Relaxed structures from a DFT study of interstitial O near the interface of SiO2 on 4H-SiC(11-20)

They can include metastable forms and reference structures, such as a clean host or a free molecule. Learned potentials proposed many of the starting structures, and made any amorphous part.

A periodic cell (C80H4O58Si106, charge +1, net moment 1 μB), relaxed in r2SCAN:
248
Lattice="10.6618 0 0 0 10.0772 0 0.455 0.5969 26.1351" pbc="T T T"
C 8.085 2.142 0.508
Si 2.79 0.173 0.63
C 2.799 2.098 0.584
C 6.401 9.551 0.643
Si 8.105 0.221 0.719
Si 4.542 5.217 0.728
C 4.536 7.103 0.678
C 10.022 7.238 0.718
Si 6.315 7.669 0.716
Si 0.998 2.654 0.767
Si 6.309 2.739 0.773
C 0.921 4.55 0.769
C 6.322 4.611 0.8
Si 9.914 5.366 0.783
C 1.071 9.535 0.765
Si 1.153 7.688 0.892
Si 9.015 2.754 2.149
Si 0.115 0.19 2.234
Si 5.429 0.172 2.181
Si 3.673 2.688 2.19
C 3.67 4.571 2.241
C 7.254 7.125 2.237
Si 9.032 7.787 2.234
C 3.659 9.637 2.2
C 9.002 9.678 2.224
C 0.104 2.075 2.258
C 5.443 2.06 2.251
C 9.013 4.643 2.261
Si 1.895 5.182 2.292
Si 7.235 5.243 2.322
Si 3.697 7.733 2.267
C 1.962 7.051 2.371
C 2.779 2.075 3.739
C 8.117 2.104 3.71
C 6.343 9.633 3.728
Si 2.785 0.183 3.757
Si 8.113 0.209 3.763
Si 0.998 2.696 3.8
Si 6.334 2.698 3.786
C 1.002 4.577 3.815
C 6.332 4.586 3.808
Si 4.56 5.216 3.791
Si 9.898 5.231 3.811
C 4.595 7.115 3.78
C 9.9 7.132 3.777
Si 1.021 7.736 3.831
Si 6.362 7.749 3.783
C 1.013 9.625 3.766
Si 0.12 0.18 5.316
Si 5.449 0.179 5.293
C 0.114 2.071 5.323
C 5.449 2.072 5.31
Si 3.67 2.696 5.298
Si 9.004 2.706 5.295
C 3.673 4.585 5.317
C 9.005 4.593 5.326
Si 1.899 5.215 5.344
Si 7.229 5.221 5.34
C 1.907 7.11 5.348
C 7.24 7.116 5.311
Si 3.684 7.737 5.318
Si 9.01 7.747 5.319
C 3.674 9.625 5.293
C 9 9.637 5.296
Si 2.785 0.176 6.843
Si 8.115 0.181 6.844
C 2.782 2.07 6.832
C 8.113 2.075 6.832
C 4.572 7.109 6.842
C 9.902 7.114 6.849
Si 6.346 7.736 6.847
C 6.339 9.624 6.829
Si 1.005 2.695 6.868
Si 6.336 2.695 6.856
C 1.01 4.582 6.871
C 6.34 4.583 6.861
Si 4.566 5.214 6.86
Si 9.898 5.218 6.865
Si 1.016 7.736 6.875
C 1.008 9.624 6.85
C 5.447 2.067 8.388
C 10.777 2.07 8.405
Si 3.669 2.69 8.379
Si 9.002 2.695 8.387
C 3.678 4.578 8.391
C 9.01 4.582 8.39
Si 1.904 5.211 8.41
Si 7.235 5.213 8.396
C 1.907 7.107 8.4
C 7.24 7.107 8.372
Si 3.682 7.729 8.38
Si 9.013 7.734 8.388
C 3.672 9.617 8.376
C 9.003 9.623 8.377
Si 5.448 10.251 8.378
Si 10.779 10.253 8.396
C 2.777 2.059 9.904
C 8.11 2.066 9.921
Si 6.334 2.688 9.936
C 1.019 4.577 9.946
C 6.349 4.575 9.929
Si 4.574 5.204 9.931
Si 9.907 5.209 9.926
C 4.58 7.098 9.897
C 9.913 7.104 9.916
Si 1.021 7.73 9.938
Si 6.355 7.728 9.905
C 1.002 9.622 9.934
C 6.335 9.618 9.91
Si 2.779 10.244 9.92
Si 8.112 10.248 9.919
Si 1.003 2.69 9.955
Si 3.659 2.677 11.438
C 7.272 7.099 11.42
Si 3.692 7.711 11.428
Si 5.432 10.25 11.448
C 5.434 2.063 11.474
C 10.765 2.077 11.515
Si 8.995 2.688 11.463
C 3.687 4.559 11.467
C 9.026 4.575 11.456
Si 1.921 5.207 11.486
Si 7.248 5.204 11.46
C 1.919 7.101 11.465
Si 9.042 7.731 11.457
C 3.667 9.601 11.455
C 8.998 9.617 11.453
Si 10.772 10.254 11.482
C 2.728 2.031 12.919
C 4.637 7.03 12.894
Si 6.373 7.732 12.921
C 8.076 2.038 12.991
Si 6.324 2.681 13.029
C 6.369 4.562 13.013
Si 4.589 5.153 13.014
Si 9.945 5.222 12.975
C 9.949 7.104 12.999
Si 1.065 7.736 13.021
C 0.989 9.611 13.017
C 6.297 9.622 12.972
Si 2.752 10.229 12.992
Si 8.077 10.218 12.989
Si 1.01 2.717 13.071
C 1.076 4.615 13.061
Si 3.56 2.588 14.445
Si 8.966 2.716 14.441
C 7.261 7.145 14.443
Si 3.843 7.675 14.392
C 9.03 4.595 14.48
Si 7.282 5.288 14.483
Si 9.018 7.687 14.522
C 3.708 9.516 14.477
C 8.981 9.543 14.473
Si 10.693 10.199 14.528
C 5.349 2.033 14.551
C 10.712 2.018 14.593
C 3.722 4.491 14.616
Si 1.984 5.316 14.619
C 2.065 7.197 14.552
Si 5.434 10.221 14.554
H 8.487 9.92 15.376
H 2.871 2.066 15.641
O 4.761 7.257 15.72
O 0.95 5.042 15.846
O 3.062 9.476 15.813
O 6.194 9.467 15.804
O 5.491 2.67 15.868
O 6.439 5.003 15.854
Si 10 5.289 15.928
O 9.687 6.901 15.852
Si 6.299 7.822 15.873
O 0.556 9.442 15.885
O 8.433 2.313 15.958
O 0.327 2.404 16.005
Si 5.007 4.256 16.002
Si 1.794 8.399 15.99
Si 9.664 2.764 16.943
O 9.592 4.381 17.226
O 7.058 7.48 17.255
O 1.728 7.622 17.405
O 4.446 4.525 17.486
O 9.635 1.981 18.328
Si 7.33 8.02 18.733
O 8.716 8.819 18.916
Si 4.67 4.163 19.032
Si 1.827 7.731 19.01
O 6.018 8.814 19.2
O 8.483 6.003 19.284
O 3.381 8.075 19.298
O 4.057 2.713 19.35
O 6.242 4.183 19.415
O 0.698 8.789 19.498
O 7.423 6.685 19.772
Si 9.378 2.01 19.913
O 1.571 6.378 19.876
O 3.934 5.251 19.956
Si 4.613 8.835 19.988
Si 9.872 9.107 20.032
O 4.124 10.346 20.012
O 1.808 1.756 20.279
O 7.847 2.336 20.28
Si 3.421 1.641 20.354
O 9.765 0.565 20.485
O 10.291 3.107 20.663
Si 6.959 3.588 20.728
Si 2.612 5.567 20.822
Si 1.09 2.827 21.272
O 1.887 4.228 21.335
O 4.937 8.201 21.437
O 9.553 8.273 21.378
O 7.829 4.662 21.593
O 5.837 3.181 21.801
O 3.657 1.875 21.939
O 3.155 6.39 22.124
Si 4.545 7.108 22.549
Si 4.993 2.2 22.745
O 5.752 6.01 22.711
O 0.992 2.241 22.795
Si 7.301 5.596 22.763
Si 8.959 8.297 22.864
O 5.85 0.874 23.025
O 8.224 6.864 23.025
O 7.928 9.504 23.174
Si 7.154 0.623 23.944
O 7.996 2.049 23.923
O 10.175 8.359 23.938
O 10.009 3.757 24
O 4.419 7.885 23.952
O 4.603 2.946 24.108
Si 0.855 3.119 24.137
O 2.224 4.001 24.309
O 7.561 4.754 24.276
Si 8.68 3.241 24.764
Si 3.623 3.686 25.139
Si 3.948 8.369 25.403
Si 10.3 9.022 25.398
O 6.452 10.49 25.413
O 4.284 5.128 25.54
O 7.462 7.484 25.522
O 0.954 10 25.539
O 3.857 10.007 25.486
O 9.127 10.148 25.511
O 0.713 2.494 25.629
Si 7.77 5.884 25.581
H 6.036 2.931 25.708
O 9.356 5.603 25.677
O 2.455 7.765 25.708
H 1.903 5.546 26.035

A periodic cell (C80H4O58Si106, charge +2), relaxed in r2SCAN:
248
Lattice="10.6618 0 0 0 10.0772 0 0.455 0.5969 26.1351" pbc="T T T"
C 8.082 2.144 0.509
Si 2.787 0.176 0.626
C 2.798 2.1 0.583
C 6.398 9.553 0.644
Si 8.102 0.224 0.718
Si 4.539 5.22 0.726
C 4.532 7.105 0.68
C 10.018 7.24 0.72
Si 6.311 7.671 0.714
Si 0.996 2.657 0.764
Si 6.306 2.741 0.771
C 0.918 4.552 0.77
C 6.318 4.613 0.801
Si 9.911 5.369 0.781
C 1.067 9.537 0.765
Si 1.15 7.69 0.89
Si 9.012 2.757 2.145
Si 0.111 0.193 2.231
Si 5.425 0.174 2.179
Si 3.671 2.69 2.186
C 3.666 4.573 2.242
C 7.25 7.127 2.239
Si 9.028 7.79 2.232
C 3.655 9.639 2.201
C 8.998 9.68 2.226
C 0.101 2.078 2.259
C 5.44 2.062 2.252
C 9.009 4.645 2.262
Si 1.892 5.184 2.288
Si 7.232 5.245 2.318
Si 3.694 7.736 2.265
C 1.958 7.054 2.373
C 2.775 2.078 3.74
C 8.114 2.106 3.712
C 6.339 9.635 3.73
Si 2.781 0.186 3.754
Si 8.11 0.212 3.761
Si 0.995 2.699 3.796
Si 6.332 2.701 3.783
C 0.998 4.579 3.816
C 6.328 4.588 3.809
Si 4.556 5.219 3.787
Si 9.895 5.234 3.807
C 4.591 7.117 3.782
C 9.897 7.134 3.779
Si 1.017 7.738 3.828
Si 6.358 7.751 3.78
C 1.009 9.628 3.768
Si 0.116 0.183 5.312
Si 5.446 0.181 5.29
C 0.11 2.073 5.324
C 5.445 2.074 5.312
Si 3.667 2.698 5.293
Si 9.001 2.708 5.29
C 3.669 4.587 5.319
C 9.001 4.595 5.328
Si 1.896 5.218 5.339
Si 7.226 5.224 5.335
C 1.904 7.113 5.349
C 7.237 7.118 5.313
Si 3.68 7.739 5.315
Si 9.007 7.749 5.317
C 3.671 9.627 5.295
C 8.997 9.64 5.298
Si 2.782 0.178 6.839
Si 8.111 0.183 6.841
C 2.778 2.072 6.834
C 8.11 2.077 6.834
C 4.57 7.111 6.844
Si 6.343 7.739 6.844
C 6.336 9.626 6.831
Si 1.002 2.697 6.862
Si 6.333 2.697 6.851
C 1.006 4.585 6.873
C 6.336 4.585 6.863
Si 4.563 5.217 6.854
Si 9.896 5.222 6.859
C 9.899 7.116 6.85
Si 1.013 7.738 6.872
C 1.005 9.626 6.852
C 5.443 2.068 8.389
C 10.773 2.071 8.406
Si 3.666 2.692 8.372
Si 9 2.697 8.38
C 3.675 4.579 8.393
C 9.007 4.584 8.393
Si 1.901 5.215 8.404
Si 7.233 5.217 8.389
C 1.906 7.109 8.401
C 7.238 7.109 8.373
Si 3.68 7.731 8.377
Si 9.012 7.736 8.386
C 3.671 9.619 8.378
C 9.001 9.624 8.38
Si 5.446 10.251 8.374
Si 10.776 10.255 8.393
C 2.772 2.06 9.904
C 8.107 2.066 9.924
Si 0.999 2.694 9.947
Si 6.333 2.691 9.925
C 1.018 4.579 9.948
C 6.347 4.575 9.931
Si 4.572 5.208 9.925
Si 9.906 5.213 9.921
C 4.58 7.099 9.9
C 9.912 7.106 9.918
Si 1.02 7.732 9.935
Si 6.355 7.729 9.903
C 1.001 9.624 9.935
C 6.335 9.618 9.912
Si 2.777 10.245 9.917
Si 8.111 10.248 9.918
Si 3.654 2.682 11.427
C 7.273 7.098 11.421
Si 3.692 7.711 11.427
Si 5.432 10.246 11.445
C 5.429 2.06 11.474
C 10.763 2.078 11.519
Si 8.991 2.692 11.458
C 3.686 4.56 11.469
C 9.027 4.576 11.46
Si 1.92 5.21 11.482
Si 7.251 5.206 11.453
C 1.92 7.102 11.467
Si 9.045 7.731 11.456
C 3.667 9.601 11.457
C 8.999 9.618 11.455
Si 10.773 10.255 11.48
C 2.73 2.031 12.92
C 4.639 7.034 12.899
Si 6.38 7.726 12.922
C 8.07 2.034 13.002
Si 6.321 2.686 13.004
C 6.368 4.558 13.014
Si 4.591 5.156 13.009
Si 9.947 5.225 12.977
C 9.952 7.107 13.003
Si 1.069 7.738 13.021
C 0.991 9.614 13.018
C 6.301 9.618 12.973
Si 2.755 10.229 12.989
Si 8.084 10.215 12.991
Si 1.005 2.724 13.066
C 1.079 4.618 13.062
Si 3.543 2.603 14.441
Si 8.965 2.721 14.449
C 7.263 7.141 14.447
Si 3.855 7.668 14.402
C 9.036 4.597 14.484
Si 7.291 5.284 14.484
Si 9.024 7.684 14.528
C 3.705 9.527 14.49
C 8.983 9.544 14.478
Si 10.699 10.198 14.53
C 5.35 2.021 14.581
C 10.716 2.019 14.596
C 3.727 4.492 14.617
Si 1.985 5.322 14.62
C 2.073 7.208 14.556
Si 5.462 10.203 14.559
H 8.495 9.923 15.384
H 2.882 2.069 15.648
O 4.766 7.251 15.729
O 5.52 2.664 15.843
O 0.957 5.049 15.847
O 3.068 9.49 15.807
O 6.203 9.454 15.813
O 6.444 4.985 15.852
Si 10.005 5.291 15.938
O 9.695 6.903 15.854
Si 6.309 7.807 15.887
O 0.564 9.45 15.888
O 8.441 2.312 15.963
O 0.331 2.407 15.994
Si 5.003 4.268 16.008
Si 1.797 8.405 16.006
Si 9.671 2.761 16.955
O 9.601 4.378 17.229
O 7.071 7.456 17.258
O 1.738 7.627 17.411
O 4.439 4.501 17.484
O 9.655 1.969 18.328
Si 7.334 8.009 18.738
O 8.706 8.821 18.92
Si 4.662 4.162 19.045
Si 1.819 7.737 19.026
O 6.007 8.78 19.191
O 8.521 6.009 19.283
O 3.366 8.098 19.309
O 4.048 2.715 19.356
O 6.235 4.195 19.413
O 0.683 8.794 19.491
O 7.453 6.661 19.768
Si 9.381 2.009 19.917
O 3.923 5.266 19.942
O 1.563 6.382 19.883
Si 4.613 8.834 20
Si 9.862 9.106 20.042
O 4.16 10.356 20.02
O 1.81 1.738 20.283
O 7.847 2.346 20.25
Si 3.423 1.635 20.365
O 9.752 0.563 20.493
O 10.297 3.103 20.659
Si 6.959 3.59 20.722
Si 2.605 5.566 20.826
Si 1.094 2.817 21.273
O 1.894 4.218 21.326
O 4.94 8.191 21.441
O 9.543 8.267 21.381
O 7.825 4.659 21.593
O 5.833 3.168 21.784
O 3.65 1.876 21.949
O 3.152 6.385 22.126
Si 4.543 7.1 22.555
Si 4.992 2.2 22.746
O 5.746 5.998 22.711
O 0.989 2.237 22.797
Si 7.296 5.589 22.766
Si 8.952 8.293 22.87
O 5.845 0.873 23.028
O 8.214 6.861 23.03
O 7.924 9.502 23.178
Si 7.149 0.622 23.946
O 7.992 2.048 23.924
O 10.17 8.355 23.94
O 10.006 3.757 24
O 4.419 7.879 23.956
O 4.61 2.96 24.104
Si 0.852 3.117 24.136
O 2.221 3.999 24.309
O 7.559 4.749 24.279
Si 8.676 3.241 24.761
Si 3.622 3.69 25.134
Si 3.944 8.369 25.403
Si 10.297 9.023 25.396
O 6.448 10.492 25.416
O 4.278 5.133 25.542
O 7.459 7.485 25.524
O 0.952 10.001 25.54
O 3.855 10.008 25.486
O 9.124 10.149 25.513
O 0.71 2.494 25.631
Si 7.768 5.885 25.579
H 6.031 2.928 25.71
O 9.353 5.604 25.677
O 2.452 7.765 25.71
H 1.9 5.549 26.035

A periodic cell (C80H4O58Si106), relaxed in r2SCAN:
248
Lattice="10.6618 0 0 0 10.0772 0 0.455 0.5969 26.1351" pbc="T T T"
C 8.108 2.105 0.53
Si 2.81 0.162 0.646
C 2.824 2.081 0.603
C 6.422 9.512 0.636
Si 8.121 0.206 0.731
Si 4.578 5.186 0.72
C 4.552 7.077 0.671
Si 6.345 7.621 0.687
Si 1.023 2.637 0.784
Si 6.335 2.721 0.773
C 0.94 4.533 0.786
C 6.346 4.593 0.812
Si 9.929 5.355 0.789
C 10.057 7.225 0.764
C 1.097 9.521 0.791
Si 1.18 7.675 0.918
Si 9.024 2.729 2.143
Si 0.129 0.176 2.245
Si 5.452 0.15 2.173
Si 3.701 2.671 2.195
C 3.691 4.553 2.244
C 7.274 7.105 2.238
Si 9.049 7.771 2.249
C 3.681 9.617 2.211
C 9.019 9.658 2.242
C 5.465 2.038 2.263
C 0.12 2.059 2.274
C 9.031 4.621 2.27
Si 1.918 5.163 2.296
Si 7.253 5.222 2.31
Si 3.724 7.712 2.263
C 1.99 7.032 2.391
C 2.795 2.06 3.747
C 8.134 2.088 3.725
C 6.36 9.616 3.732
Si 2.803 0.168 3.759
Si 8.129 0.196 3.767
Si 1.014 2.682 3.804
Si 6.352 2.682 3.787
C 1.02 4.562 3.824
C 6.352 4.571 3.814
Si 4.582 5.2 3.786
Si 9.913 5.213 3.81
C 4.616 7.099 3.784
C 9.919 7.114 3.794
Si 1.038 7.72 3.837
Si 6.382 7.732 3.774
C 1.03 9.61 3.779
Si 0.134 0.169 5.318
Si 5.465 0.167 5.288
C 0.128 2.059 5.332
C 5.463 2.059 5.317
Si 3.685 2.683 5.297
Si 9.017 2.693 5.296
C 3.689 4.573 5.32
C 9.02 4.58 5.333
Si 1.915 5.203 5.344
Si 7.244 5.208 5.337
C 7.256 7.103 5.314
Si 3.701 7.724 5.314
Si 9.026 7.734 5.323
C 3.69 9.612 5.299
C 9.015 9.625 5.306
C 1.925 7.098 5.357
Si 2.797 0.167 6.84
Si 8.127 0.172 6.843
C 2.794 2.062 6.836
C 8.125 2.066 6.839
C 4.586 7.1 6.845
Si 6.36 7.727 6.842
C 6.351 9.615 6.831
Si 1.017 2.686 6.868
Si 6.348 2.686 6.855
C 1.023 4.574 6.875
C 6.353 4.575 6.865
Si 4.579 5.205 6.857
Si 9.911 5.209 6.864
C 9.916 7.105 6.857
Si 1.029 7.727 6.875
C 1.02 9.615 6.857
C 5.456 2.062 8.39
C 10.785 2.065 8.409
Si 3.678 2.685 8.377
Si 9.011 2.689 8.387
C 3.688 4.573 8.392
C 9.02 4.577 8.393
Si 1.914 5.206 8.408
Si 7.245 5.207 8.393
C 1.919 7.102 8.403
C 7.25 7.102 8.372
Si 3.693 7.724 8.376
Si 9.024 7.729 8.387
C 3.682 9.612 8.377
C 9.012 9.617 8.382
Si 5.458 10.246 8.372
Si 10.788 10.248 8.395
C 2.783 2.058 9.905
C 8.116 2.064 9.924
Si 6.34 2.686 9.933
C 1.026 4.575 9.947
C 6.357 4.574 9.929
Si 4.582 5.203 9.928
Si 9.915 5.208 9.924
C 4.589 7.096 9.896
C 9.921 7.102 9.918
Si 1.029 7.729 9.934
Si 6.363 7.727 9.899
C 1.009 9.62 9.935
C 6.342 9.616 9.908
Si 2.786 10.242 9.916
Si 8.119 10.246 9.917
Si 1.009 2.689 9.955
Si 3.662 2.68 11.436
C 7.278 7.101 11.414
Si 3.697 7.713 11.422
Si 5.436 10.253 11.44
C 5.438 2.066 11.473
C 10.768 2.079 11.518
Si 8.998 2.689 11.464
C 3.692 4.561 11.464
C 9.031 4.577 11.456
Si 1.926 5.208 11.483
Si 7.254 5.206 11.456
C 1.925 7.102 11.461
Si 9.048 7.733 11.453
C 3.671 9.604 11.452
C 9.002 9.619 11.453
Si 10.775 10.256 11.478
C 2.728 2.037 12.917
C 4.642 7.036 12.887
Si 6.377 7.738 12.909
C 8.079 2.045 12.995
Si 6.326 2.689 13.026
C 6.372 4.569 13.009
Si 4.592 5.159 13.008
Si 9.947 5.227 12.972
C 9.954 7.109 12.995
Si 1.069 7.741 13.013
C 0.989 9.617 13.014
C 6.298 9.629 12.963
Si 2.751 10.235 12.985
Si 8.078 10.225 12.985
Si 1.01 2.723 13.074
C 1.078 4.619 13.056
Si 3.559 2.6 14.44
Si 8.964 2.725 14.449
C 7.263 7.155 14.428
Si 3.846 7.684 14.381
C 5.346 2.047 14.544
C 9.03 4.604 14.477
Si 7.281 5.299 14.48
C 2.069 7.202 14.536
Si 9.019 7.695 14.515
C 3.705 9.524 14.467
C 8.982 9.551 14.468
Si 5.427 10.237 14.537
Si 10.692 10.208 14.525
C 10.71 2.028 14.604
C 3.723 4.501 14.607
Si 1.986 5.324 14.611
H 8.487 9.923 15.373
H 2.87 2.08 15.637
O 4.767 7.275 15.707
O 0.951 5.045 15.835
O 6.435 5.015 15.849
O 9.693 6.911 15.84
O 3.057 9.478 15.801
O 6.192 9.494 15.781
O 5.486 2.683 15.862
Si 10.003 5.3 15.921
Si 6.303 7.85 15.851
O 0.555 9.448 15.877
O 8.428 2.333 15.966
O 0.315 2.413 16.02
Si 5.002 4.271 16.001
Si 1.788 8.398 15.973
Si 9.651 2.787 16.963
O 9.586 4.41 17.226
O 7.097 7.542 17.205
O 1.692 7.589 17.36
O 4.419 4.556 17.47
O 9.609 2.032 18.358
Si 7.254 8.022 18.729
Si 4.628 4.159 19.017
Si 1.81 7.696 18.967
O 8.697 8.705 18.997
O 5.961 8.914 19.105
O 3.378 7.996 19.207
O 3.92 2.755 19.306
O 6.196 4.045 19.36
O 7.149 6.58 19.516
O 0.691 8.764 19.452
O 3.946 10.353 19.738
O 1.548 6.331 19.813
Si 4.542 8.885 19.875
Si 9.359 2.001 19.953
O 3.945 5.26 19.968
Si 9.881 9.061 20.064
Si 3.359 1.629 20.295
O 1.75 1.758 20.308
O 7.834 2.316 20.34
O 9.746 0.535 20.454
O 10.26 3.095 20.725
Si 6.918 3.575 20.725
Si 2.595 5.572 20.802
O 7.342 7.274 20.807
Si 1.072 2.834 21.313
O 1.886 4.231 21.338
O 7.758 4.764 21.432
O 4.751 8.399 21.399
O 9.748 8.286 21.471
O 5.811 3.194 21.813
O 3.728 1.737 21.863
Si 7.244 6.16 22.017
O 3.089 6.464 22.072
O 5.713 6.175 22.539
Si 4.465 7.229 22.474
Si 5.014 2.145 22.724
O 1.04 2.233 22.826
Si 9.045 8.263 22.916
O 5.925 0.856 23.006
O 8.271 6.829 23.072
O 7.995 9.464 23.184
Si 7.218 0.594 23.943
O 8.093 1.971 23.938
O 4.371 7.915 23.925
O 10.046 3.732 24.043
O 10.235 8.299 24.008
O 4.55 2.843 24.091
Si 0.869 3.102 24.175
O 2.235 3.996 24.343
O 7.604 4.527 24.449
Si 8.653 3.26 24.752
Si 3.644 3.649 25.14
Si 3.958 8.359 25.405
Si 10.332 8.992 25.448
O 6.483 10.441 25.399
O 4.323 5.084 25.535
Si 7.789 5.79 25.502
O 7.46 7.416 25.505
O 3.873 9.998 25.504
O 9.155 10.105 25.544
O 0.984 9.976 25.568
O 0.76 2.451 25.658
H 6.024 2.866 25.749
O 9.398 5.644 25.678
O 2.471 7.749 25.731
H 1.923 5.523 26.049

A periodic cell (C80H4O58Si106, charge +2, net moment 2 μB), relaxed in r2SCAN:
248
Lattice="10.6618 0 0 0 10.0772 0 0.455 0.5969 26.1351" pbc="T T T"
C 8.084 2.142 0.509
Si 2.788 0.174 0.627
C 2.799 2.099 0.584
C 6.399 9.552 0.643
Si 8.103 0.222 0.717
Si 4.54 5.218 0.726
C 4.534 7.104 0.679
C 10.02 7.239 0.719
Si 6.312 7.67 0.714
Si 0.997 2.656 0.765
Si 6.307 2.74 0.771
C 0.919 4.551 0.769
C 6.32 4.612 0.801
Si 9.913 5.368 0.781
C 1.069 9.536 0.765
Si 1.152 7.689 0.89
Si 9.013 2.756 2.145
Si 0.113 0.192 2.231
Si 5.426 0.173 2.178
Si 3.672 2.689 2.186
C 3.668 4.572 2.241
C 7.251 7.127 2.238
Si 9.029 7.789 2.232
C 3.657 9.638 2.201
C 9 9.679 2.225
C 0.102 2.077 2.259
C 5.441 2.061 2.252
C 9.011 4.644 2.262
Si 1.893 5.184 2.288
Si 7.233 5.245 2.319
Si 3.695 7.735 2.265
C 1.96 7.053 2.373
C 2.777 2.077 3.74
C 8.115 2.106 3.712
C 6.34 9.635 3.73
Si 2.783 0.185 3.754
Si 8.111 0.211 3.76
Si 0.997 2.698 3.796
Si 6.333 2.7 3.783
C 1 4.579 3.816
C 6.33 4.588 3.809
Si 4.558 5.218 3.786
Si 9.896 5.233 3.807
C 4.592 7.117 3.782
C 9.898 7.133 3.779
Si 1.018 7.738 3.827
Si 6.359 7.751 3.779
C 1.011 9.627 3.767
Si 0.117 0.182 5.312
Si 5.447 0.181 5.289
C 0.112 2.073 5.324
C 5.447 2.074 5.312
Si 3.668 2.698 5.293
Si 9.002 2.708 5.29
C 3.67 4.587 5.319
C 9.002 4.595 5.327
Si 1.897 5.218 5.339
Si 7.227 5.223 5.335
C 1.905 7.113 5.349
C 7.238 7.118 5.313
Si 3.681 7.739 5.314
Si 9.008 7.749 5.316
C 3.672 9.627 5.295
C 8.998 9.64 5.298
Si 2.782 0.178 6.838
Si 8.113 0.183 6.839
C 2.779 2.072 6.833
C 8.111 2.077 6.834
Si 6.335 2.698 6.85
C 4.57 7.111 6.844
Si 6.344 7.739 6.843
C 6.337 9.626 6.831
Si 1.003 2.698 6.862
C 1.007 4.585 6.873
C 6.337 4.585 6.863
Si 4.563 5.218 6.854
Si 9.896 5.222 6.859
C 9.9 7.117 6.851
Si 1.014 7.739 6.871
C 1.006 9.627 6.852
C 5.443 2.069 8.389
C 10.773 2.072 8.407
Si 3.665 2.693 8.371
Si 9 2.698 8.38
C 3.675 4.581 8.393
C 9.007 4.585 8.393
Si 1.901 5.216 8.404
Si 7.234 5.217 8.389
C 1.906 7.111 8.402
C 7.238 7.109 8.374
Si 3.68 7.732 8.376
Si 9.012 7.737 8.384
C 3.671 9.62 8.379
C 9.001 9.625 8.38
Si 5.446 10.251 8.373
Si 10.777 10.256 8.392
C 2.771 2.062 9.904
C 8.106 2.067 9.925
Si 0.998 2.696 9.947
Si 6.334 2.692 9.921
C 1.017 4.581 9.949
C 6.346 4.577 9.932
Si 4.572 5.21 9.923
Si 9.906 5.214 9.92
C 4.579 7.102 9.901
C 9.912 7.107 9.919
Si 1.02 7.734 9.934
Si 6.354 7.729 9.902
C 1.001 9.626 9.936
C 6.336 9.619 9.914
Si 2.777 10.246 9.915
Si 8.112 10.248 9.916
Si 3.651 2.686 11.422
Si 7.251 5.207 11.45
C 7.273 7.099 11.424
Si 3.691 7.714 11.425
Si 5.432 10.245 11.444
C 5.425 2.061 11.473
C 10.761 2.08 11.521
Si 8.99 2.693 11.457
C 3.685 4.564 11.469
C 9.025 4.577 11.461
Si 1.918 5.214 11.481
C 1.92 7.106 11.468
Si 9.046 7.732 11.456
C 3.667 9.605 11.459
C 8.999 9.62 11.456
Si 10.773 10.257 11.479
C 2.729 2.037 12.916
C 4.639 7.039 12.901
Si 6.381 7.725 12.924
C 8.063 2.034 13.007
Si 6.323 2.691 12.983
C 6.364 4.557 13.017
Si 4.589 5.161 13.005
Si 9.946 5.228 12.977
C 9.952 7.11 13.005
Si 1.068 7.744 13.02
C 0.992 9.618 13.02
C 6.304 9.618 12.973
Si 2.754 10.235 12.986
Si 8.087 10.214 12.991
Si 1 2.728 13.068
C 1.079 4.623 13.063
Si 3.529 2.618 14.433
Si 3.859 7.671 14.405
Si 8.966 2.722 14.451
C 9.035 4.598 14.484
Si 7.293 5.282 14.484
C 7.263 7.137 14.452
Si 9.024 7.686 14.529
C 3.706 9.54 14.496
C 8.984 9.544 14.479
Si 10.697 10.204 14.53
C 5.348 2.015 14.602
C 10.714 2.023 14.593
C 3.726 4.497 14.617
Si 1.979 5.331 14.618
C 2.076 7.217 14.557
Si 5.477 10.192 14.559
H 8.498 9.924 15.385
H 2.886 2.074 15.646
O 4.767 7.252 15.733
O 5.524 2.657 15.835
O 0.957 5.057 15.848
O 6.209 9.45 15.819
O 3.071 9.498 15.806
O 6.446 4.969 15.853
Si 10.004 5.293 15.939
O 9.694 6.906 15.856
Si 6.314 7.802 15.896
O 0.566 9.458 15.889
O 8.438 2.316 15.964
O 0.329 2.416 15.996
Si 4.994 4.279 16.007
Si 1.796 8.411 16.006
Si 9.67 2.765 16.956
O 9.598 4.382 17.23
O 7.067 7.452 17.27
O 1.741 7.631 17.409
O 4.433 4.485 17.484
O 9.648 1.975 18.33
Si 7.331 8.006 18.753
O 8.713 8.81 18.919
Si 4.661 4.149 19.049
Si 1.825 7.733 19.025
O 6.01 8.801 19.189
O 8.48 5.996 19.295
O 3.379 8.072 19.303
O 4.047 2.702 19.354
O 6.235 4.18 19.409
O 0.692 8.792 19.491
O 7.422 6.674 19.791
Si 9.377 2.007 19.919
O 3.919 5.253 19.941
O 1.562 6.376 19.877
Si 4.613 8.829 19.996
Si 9.868 9.103 20.04
O 4.126 10.341 20.01
O 1.802 1.746 20.283
O 7.843 2.337 20.26
Si 3.413 1.629 20.366
O 9.756 0.561 20.488
O 10.29 3.105 20.663
Si 6.954 3.583 20.726
Si 2.604 5.565 20.825
Si 1.087 2.821 21.277
O 1.888 4.221 21.331
O 4.946 8.193 21.438
O 9.553 8.266 21.381
O 7.821 4.651 21.595
O 5.822 3.168 21.783
O 3.649 1.863 21.948
O 3.154 6.389 22.119
Si 4.545 7.102 22.553
Si 4.989 2.194 22.747
O 5.747 5.999 22.711
O 0.988 2.237 22.798
Si 7.297 5.589 22.765
Si 8.956 8.292 22.868
O 5.85 0.871 23.024
O 8.218 6.859 23.023
O 7.927 9.501 23.174
Si 7.153 0.621 23.944
O 7.994 2.048 23.921
O 10.172 8.354 23.94
O 10.007 3.757 24
O 4.418 7.882 23.953
O 4.607 2.951 24.105
Si 0.853 3.118 24.138
O 2.223 3.998 24.308
O 7.559 4.75 24.278
Si 8.678 3.24 24.762
Si 3.623 3.687 25.136
Si 3.946 8.369 25.402
Si 10.299 9.022 25.397
O 6.451 10.49 25.413
O 4.281 5.13 25.54
O 7.46 7.484 25.522
O 0.953 10 25.539
O 3.857 10.008 25.485
O 9.126 10.148 25.511
O 0.711 2.494 25.631
Si 7.769 5.884 25.58
H 6.033 2.928 25.709
O 9.354 5.603 25.677
O 2.454 7.764 25.709
H 1.902 5.548 26.035
